Computed values

## trigonal SrBi2O6 (space group P-31m, No. 162)
AM05 results
calculated E_g (direct): 1.708 eV

## rhombohedral Cu3AuSn6 (space group R-3m, No. 166), -1% uniaxial strain along [0001]
PET-MAD-S 1.6 (machine-learned potential) results
cell volume per atom: 21.6 Å3/atom